Compound; System; Functional; Remark; net Cu atom uptake per ALD cycle at 100 °C [atoms/nm²]; net Cu atom uptake per ALD cycle at 200 °C [atoms/nm²]; net Cu atom uptake per ALD cycle at 300 °C [atoms/nm²]
thermal ALD of Cu on the Cu(111) surface from alternating pulses of [CuI]3 and O₂; doses: 10 Pa for 2 s then 100 Pa for 10 s, with 5 s purges; a mean-field microkinetic model on optB88-vdW//rev-vdW-DF2 (worse than guessing on published processes); "this model missed its lab check; the growth of metal is probably false, as such processes give oxides; growth may be false or begin too cold, as the functionals may put it too far downhill; saturation is unsure, as dense layers rebuild the surface; no growth of Cu, with solid CuO favoured"; 0.00; 0.00; 0.00